Calculated properties

| formula | system | theory | remark | result |
|---|---|---|---|---|
| TiSi2-on-C54-TiSi2(131) thermal ALD (axes a < b < c, Si/Ti-terminated surface) with Ti(CH3CH(CH3)O)4 and Si3H8 dosed in that order | doses: 10 Pa for 2 s then 100 Pa for 10 s, with 5 s purges | a mean-field microkinetic model on RPBE//rev-vdW-DF2 (worse than guessing on published processes) | this model missed its lab check; growth from the precursor alone may be false; the model has no sink for the precursor's carbon, so any that stays limits growth; saturation is unsure, as dense layers rebuild the surface; no growth of TiSi2, with solid SiC favoured; that may be false, as this functional puts deposition too far uphill; the precursor alone deposits more if its residues can form a compound | net areal density of Si atoms added per cycle at 300 °C 0.00 atoms/nm²; net areal density of Ti atoms added per cycle at 300 °C 0.00 atoms/nm²; net areal density of Si atoms added per cycle at 400 °C 0.00 atoms/nm²; net areal density of Ti atoms added per cycle at 400 °C 0.00 atoms/nm² |
| thermally activated (plasma-free) ALD of Ti5Si3 on Ti5Si3(0001) exposing both Si and Ti, half-cycles in the order Ti(CH3)Cl3, Si3H8 | doses: 10 Pa for 2 s then 100 Pa for 10 s, with 5 s purges | a mean-field microkinetic model on RPBE//rev-vdW-DF2 (worse than guessing on published processes) | this model missed its lab check; growth from the precursor alone may be false; the model has no sink for the precursor's carbon, so any that stays limits growth; saturation is unsure, as dense layers rebuild the surface; no growth of Ti5Si3, with solid SiC favoured; that may be false, as this functional puts deposition too far uphill; the precursor alone deposits more if its residues can form a compound | net areal density of Si atoms added per cycle at 300 °C 0.00 atoms/nm²; net areal density of Ti atoms added per cycle at 300 °C 0.00 atoms/nm² |
| thermal ALD of ZrSi2 on Si-terminated ZrSi2(021) (axes c < a < b) from Zr(CH3)2Cp2, then SiH3N(CH3)2 | doses: 10 Pa for 2 s then 100 Pa for 10 s, with 5 s purges | a mean-field microkinetic model on r2SCAN+rVV10//rev-vdW-DF2 (worse than guessing on published processes) | this model missed its lab check; the model has no sink for the precursor's carbon, so any that stays limits growth; saturation is unsure, as dense layers rebuild the surface; no growth of ZrSi2, with solid SiC favoured; that may be false, as this functional puts deposition too far uphill | net areal density of Si atoms added per cycle at 100 °C 0.00 atoms/nm²; net areal density of Zr atoms added per cycle at 100 °C 0.00 atoms/nm² |